DFT results

Si-doped ZnO (P63mc, 1.39% of Zn sites substituted, 5.9×10²⁰ cm⁻³), without spin-orbit coupling, periodic arrangement of neutral dopant atoms, undoped bulk r2SCAN cell dimensions by TASK on r²SCAN geometries (remark: the same calculation in HSE06 missed its lab check) → computed change in the gap between the host-like VBM and CBM on doping -0.094 eV
Si3Ge (space group P-4m2) with 12.5% of the Ge atoms replaced by Al (1.5×10²¹ cm⁻³), non-SOC calculation, ordered alloy host at its undoped r2SCAN lattice constants, periodic neutral impurity array by HSE06 on r²SCAN geometries (remark: this method missed its lab check) → computed change in the gap between the host-like VBM and CBM on doping -0.076 eV
cubic In2O3 (Ia-3) doped with 1.9×10²¹ cm⁻³ Zr (6.25% of the In sites), neutral dopant in a periodic supercell, site coordinated by 6 O, undoped r2SCAN lattice parameters, site symmetry 2, without SOC by HSE06 on r²SCAN geometries (remark: this method missed its lab check; another form is close in energy, and other methods may prefer it) → computed change in the gap between the host-like VBM and CBM on doping 0.052 eV
β-Ga2O3 (space group C2/m) doped with 3.2×10²¹ cm⁻³ Nb (8.33% substitution on the Ga sublattice), neutral dopants periodically arranged on C_s sites with 6-fold oxygen coordination, undoped lattice constants from r2SCAN, SOC omitted by DFT (r2SCAN) (remark: the same calculation in HSE06 missed its lab check; dopant states pin the Fermi level, so the carrier count is an estimate) → computed change in the gap between the host-like VBM and CBM on doping 0.250 eV